Simulation summary

α-cristobalite SiO2(101) with 4.9 single silanols per nm², band of the Si-O stretch of O bonded to B and Si (mixed with the bend of OH bonded to Si; motion of the slab's own bonds; one mode per cell) at the reacting site after the step O-H* + BCl3 → O-BCl2* + HCl, 1.6 nm² cell / rev-vdW-DF2 (remark: such values missed their lab check in r2SCAN+rVV10; the product may have lower forms) / harmonic wavenumber 870 cm-1